First-principles data

- Li3Sc3ZrSe8 (R-3m): r2SCAN meta-GGA atomic volume 22.1 Å³/atom
- Zr3Fe (Pnma): r2SCAN meta-GGA Zr–Fe nearest-neighbor distance 2.48 angstrom
- Y2Mo3O12 (Pba2): r2SCAN meta-GGA electron effective mass m* 2.70 m_e
- Sm2MnGa6 (Fm-3m): r2SCAN meta-GGA interband imaginary permittivity ε″ at 0.5 eV 31, interband imaginary permittivity ε″ at 0.75 eV 28, interband imaginary permittivity ε″ at 1 eV 27, interband imaginary permittivity ε″ at 1.25 eV 24, interband imaginary permittivity ε″ at 1.5 eV 24, interband imaginary permittivity ε″ at 2 eV 26
- YSc3Zn2 (Pmc2_1): r2SCAN meta-GGA Drude plasma energy ħΩ_p 1.45 eV, rms electron group velocity at EF 1.97 ×10⁵ m/s, product of resistivity and mean free path 51.1 ×10⁻¹⁶ Ω m², lowest plasma frequency ωp 1.41 eV, highest plasma frequency ωp in any direction 1.52 eV, resistivity–mean free path product along the best axis 45.5 ×10⁻¹⁶ Ω m²
- Ca3Hf3WN8 (R-3m): r2SCAN meta-GGA shear modulus G 127 GPa, modulus of elasticity 306 GPa, Poisson's ratio 0.20, volumetric mass density 7.91 g/cc, modulus of hydrostatic compression 170 GPa, Ranganathan–Ostoja-Starzewski anisotropy index 0.25
- C10H20O6 (P21): r2SCAN+rVV10 distance to the convex hull 149 meV/atom, cohesive energy 4.37 eV atom⁻¹, volumetric mass density 1.37 g/cc
- LaCoAl4 (Pmma): r2SCAN meta-GGA reflectance at 450 nm 53 %, reflectance at 550 nm 57 %, reflectance at 633 nm 57 %, reflectance at 650 nm 57 %
- NaHgMnCl5 (C2/c): r2SCAN+U+rVV10 shifted to the HSE06 gap threshold energy for direct absorption of 1 per micrometer 3.52 eV, computed absorption onset relative to the band gap 0.30 eV, threshold energy for direct absorption of 10 per micrometer 4.09 eV, absorption coefficient at 589 nm from direct transitions 0.00 per μm, ideal solar conversion efficiency of a 0.5 micron thick PV cell without phonon-assisted absorption 1.2 %
- Sc3Rh2Al (P4/mmm): r2SCAN meta-GGA Drude plasma energy ħΩ_p 4.25 eV, rms electron group velocity at EF 5.26 ×10⁵ m/s, product of resistivity and mean free path 15.3 ×10⁻¹⁶ Ω m², lowest plasma frequency ωp 3.49 eV, highest plasma frequency ωp in any direction 4.59 eV, resistivity–mean free path product along the best axis 12.9 ×10⁻¹⁶ Ω m²
- Na2MgMn2O6 (C2/m): r2SCAN+U total magnetic moment per atom 0.55 Bohr magnetons per atom
- Ta2Mn3Sn (P6_3/mmc): r2SCAN meta-GGA largest local spin moment inside an integration sphere 3.03 μB
- IrPt2Zn6 (C2/m): r2SCAN meta-GGA elastic constant C11 234 GPa, elastic constant C12 143 GPa, elastic constant C13 93.0 GPa, elastic constant C22 224 GPa, elastic constant C23 107 GPa, elastic constant C33 213 GPa
- CsSrRhO3 (C2/m): r2SCAN meta-GGA avg. Bader vol. (Cs) 32.1 Å³, avg. Bader vol. (Sr) 16.6 Å³, avg. Bader vol. (Rh) 16.8 Å³, avg. Bader vol. (O) 14.3 Å³
- ZrV2F8 (C2/m): r2SCAN+U computed band gap 1.97 eV
- Tl2InSe3 (C2/c): r2SCAN+rVV10 Se 4p PDOS per atom integrated over occupied states 4.4, normalized first moment of the occupied Se 4p projected density of states about EF -2.57 eV
- Ca2MgRh3 (P6_3/mmc): r2SCAN meta-GGA (remark: metallic, and in good metals electrons carry most of the heat) Pugh ratio (K/G) 3.27, compressional wave velocity 4.73 km s⁻¹, transverse elastic wave velocity vt 2.20 km s⁻¹, average sound velocity 2.48 km s⁻¹, ΘD 279 K, lower limit of lattice thermal conductivity 0.73 W m⁻¹ K⁻¹
- Zr5AlPb2 (I4/mcm): r2SCAN meta-GGA PDOS(EF) of zirconium 4d orbitals per eV per atom of Zr 1.17, PDOS(EF) of aluminum 3p orbitals per eV per atom of Al 0.16, PDOS(EF) of lead 6s orbitals per eV per atom of Pb 0.012, PDOS(EF) of lead 6p orbitals per eV per atom of Pb 0.13
- SrPt(PO4)2 (C2/m): r2SCAN meta-GGA Pt 5d PDOS per atom integrated over occupied states 7.6, occupied Pt 5d band centre relative to the VBM -3.87 eV, P 3p PDOS per atom integrated over occupied states 1.1, occupied P 3p band centre relative to the VBM -5.84 eV, O 2p PDOS per atom integrated over occupied states 5.0, occupied O 2p band centre relative to the VBM -3.77 eV
- Rb2CN2 (C2/m): r2SCAN meta-GGA atomic volume 20.6 Å³/atom
- SrRu2GeN (Cmcm): r2SCAN meta-GGA bulk elastic modulus 149 GPa
- NaGaCl2F2 (Cmcm): r2SCAN meta-GGA principal EFG component Vzz at the F site 11.4 ×10²¹ V/m², EFG asymmetry parameter η at the F site 0.16
- AgBiF4 (P4/mmm): r2SCAN meta-GGA r²SCAN bandgap excluding SOC 2.41 eV
- Cu5Zn3 (Cmmm): r2SCAN meta-GGA Cu–Zn nearest-neighbor distance 2.53 angstrom, shortest Cu–Cu bond length 2.56 angstrom
- C9H20ClO3PV (P-1): r2SCAN+rVV10 H–C nearest-neighbor distance 1.09 angstrom, C–O nearest-neighbor distance 1.44 angstrom, P–O nearest-neighbor distance 1.54 angstrom, V–O nearest-neighbor distance 1.59 angstrom, V–Cl nearest-neighbor distance 2.31 angstrom
- ScHf4Rh5 (P4/mmm): r2SCAN meta-GGA (remark: elastically unstable) volumetric mass density 12.3 g/cc
- In5P3Te3 (Pmm2): r2SCAN+rVV10 DOS at the Fermi level 0.005 per eV per atom
- BiPtF7 (P2_1/c): r2SCAN meta-GGA Pt–F nearest-neighbor distance 1.93 angstrom, Bi–F nearest-neighbor distance 2.21 angstrom
- Pb3Pa2Se8 (C2/m): r2SCAN+rVV10 computed minimum vertical gap between the valence and conduction bands 0.94 eV, bandgap calculated with spin–orbit coupling (SOC) 0.67 eV
- ordered Mg0.8Zn0.2In (P-1): r2SCAN meta-GGA interband imaginary permittivity ε″ at 0.5 eV 154, interband imaginary permittivity ε″ at 0.75 eV 78, interband imaginary permittivity ε″ at 1 eV 54, interband imaginary permittivity ε″ at 1.25 eV 50, interband imaginary permittivity ε″ at 1.5 eV 40, interband imaginary permittivity ε″ at 2 eV 20
- TlInBi (P-6m2): r2SCAN+rVV10 Bi 6s PDOS per atom integrated over occupied states 1.8, normalized first moment of the occupied Bi 6s projected density of states about EF -10.70 eV, Bi 6p PDOS per atom integrated over occupied states 3.1, normalized first moment of the occupied Bi 6p projected density of states about EF -2.62 eV
- TcCl3 (C2/m): r2SCAN+rVV10 in-plane electron mass 1.8 m_e, electron DOS effective mass 3.9 m_e, conduction-band effective DOS at 300 K 1.9e+20 cm^-3, E(next same-spin CB) − E(lowest CB) 0.30 eV, hole eff. mass 9.2 m_e, effective mass of holes within the layers 6.2 m_e